crystal  space group  experimental value  functional  result
Hg2PbCl6  P-1, #2  -  r2SCAN+rVV10  hole effective mass at 18° from the normal to the ac plane 1.2 m0; hole effective mass at 9° from the c axis 2.0 m0; effective hole mass along a direction tilted 11° from the normal to the b–c plane 6.1 m0
Tl3CeY2Te6  C2/m  -  r2SCAN+rVV10  m_h* (⊥ ab plane) 0.41 m0; hole eff. mass (a direction) 0.64 m0; hole eff. mass (b direction) 0.64 m0
C5H6N4  P-1, #2  -  r2SCAN+rVV10  hole mass 20° off [101] 3.9 m0; hole mass 15° off [11−1] 9.3 m0; hole mass 22° off [1−1−1] 27 m0
ReKCs2O4  I-4, #82  -  r2SCAN meta-GGA  m_h (∥ ab) 14 m0; hole effective mass along c 2.1 m0
ZrTl4S4  P-1, #2  -  r2SCAN+rVV10  hole mass 16° off [1−10] 1.2 m0; hole effective mass at 13° from the normal to the ab plane 1.9 m0; hole mass 10° off [110] 3.0 m0
ZnSe  P63mc  ZnSe (F-43m): hole mass = 0.6 m_e (density-of-states); ZnSe (phase not stated): hole mass = 0.6 m_e (300 K, zincblende and wurtzite not distinguished)  r2SCAN meta-GGA  m_h (∥ ab) 0.95 m0; hole effective mass along c 1.2 m0
C6H9CdCl2N3S  P-1, #2  -  r2SCAN+rVV10  hole mass 6° off [1−10] 6.0 m0
PbInBaH  P3m1, #156  -  r2SCAN+rVV10  m_h (∥ ab) 0.10 m0; hole effective mass along c 0.56 m0
Fe2SbCl8  C2/m, #12  -  r2SCAN+U+rVV10  hole effective mass at 2° from the c axis 1.4 m0; effective hole mass along a direction tilted 2° from the normal to the b–c plane 16 m0; hole eff. mass (b direction) 41 m0
PmTl2P2S7  C2/m, #12  -  r2SCAN+rVV10  hole eff. mass (b direction) 0.53 m0; effective hole mass along a direction tilted 2° from the normal to the b–c plane 2.1 m0; hole effective mass at 2° from the c axis 6.7 m0
RbB3O5  P2_12_12_1, #19  -  r2SCAN meta-GGA  hole effective mass along c 8.2 m0; hole eff. mass (b direction) 9.8 m0; hole eff. mass (a direction) 26 m0
WTbO4Br  P-1, #2  -  r2SCAN meta-GGA  hole eff. mass (a direction) 0.39 m0
PrCsP4O12  P2_1, #4  -  r2SCAN meta-GGA  hole eff. mass (b direction) 10 m0; hole effective mass m_h* at 3° from [100] 22 m0
Hg2KRb2Cl7  I4/mmm, #139  -  r2SCAN+rVV10  m_h (∥ ab) 0.77 m0
PdCo2KBr8  P-1, #2  -  r2SCAN+U+rVV10  hole mass 14° off [1−1−1] 1.0 m0; hole effective mass m_h* at 27° from [010] 2.4 m0; hole mass 21° off [1−11] 5.4 m0
UOICl  R3m, #160  -  r2SCAN+rVV10  m_h (∥ ab) 5.7 m0; hole effective mass along c 19 m0
Ta10MgBa4O30  Imm2, #44  -  r2SCAN meta-GGA  hole eff. mass (a direction) 1.8 m0; hole effective mass along c 1.9 m0; hole eff. mass (b direction) 20 m0
Na2AlO4H4Cl  P4/nmm, #129  -  r2SCAN meta-GGA  m_h (∥ ab) 2.9 m0; hole effective mass along c 26 m0
Cr2PaMoO8  C2  -  r2SCAN+U  hole effective mass at 11° from the normal to the ab plane 1.3 m0; hole eff. mass (b direction) 3.8 m0; hole effective mass m_h* at 11° from [100] 16 m0
ZnFeGeO4  P4122  -  r2SCAN+U  m_h (∥ ab) 30 m0
Ba3TeS2  P-3m1, #164  -  r2SCAN+rVV10  m_h (∥ ab) 0.97 m0; hole effective mass along c 3.5 m0
BiCsSeS  R3m, #160  -  r2SCAN+rVV10  m_h (∥ ab) 0.84 m0; hole effective mass along c 1.9 m0
C3H5AgOS2  P2_1/c, #14  -  r2SCAN+rVV10  hole effective mass along c 1.6 m0; hole eff. mass (b direction) 2.8 m0
Sr2InTaO6  C2/m  -  r2SCAN meta-GGA  hole effective mass at 2° from the c axis 1.9 m0; hole eff. mass (b direction) 2.1 m0; effective hole mass along a direction tilted 2° from the normal to the b–c plane 5.5 m0
FeS  Cmme, #67  -  r2SCAN+rVV10  hole eff. mass (b direction) 1.2 m0; hole eff. mass (a direction) 1.2 m0; hole effective mass along c 45 m0
CrRb3Br6  R-3c, #167  -  r2SCAN+U+rVV10  m_h (∥ ab) 5.2 m0; hole effective mass along c 2.8 m0
NaCoF3  Pnma  -  r2SCAN+U  hole effective mass along c 4.0 m0; hole eff. mass (a direction) 4.0 m0; hole eff. mass (b direction) 30 m0
Ca2AgO6As  Cmc2_1, #36  -  r2SCAN meta-GGA  hole eff. mass (a direction) 3.2 m0; hole eff. mass (b direction) 3.5 m0; hole effective mass along c 3.6 m0
BiBa2SbS5  Cmc2_1, #36  -  r2SCAN+rVV10  hole effective mass along c 0.37 m0; hole eff. mass (a direction) 0.84 m0; hole eff. mass (b direction) 8.1 m0
RhCuAg2F6  P2_1/c, #14  -  r2SCAN meta-GGA  hole effective mass at 6° from the normal to the ab plane 1.9 m0; hole effective mass m_h* at 6° from [100] 3.2 m0; hole eff. mass (b direction) 3.5 m0
Er2LaNa3S6  C2/m, #12  -  r2SCAN meta-GGA  m_h* (⊥ ab plane) 1.3 m0; hole eff. mass (b direction) 1.6 m0; hole eff. mass (a direction) 1.6 m0
C26H16N8O4  P-1  -  r2SCAN+rVV10  hole effective mass m_h* at 22° from [100] 1.7 m0; hole mass 13° off [1−10] 8.1 m0; hole effective mass at 13° from the normal to the ab plane 22 m0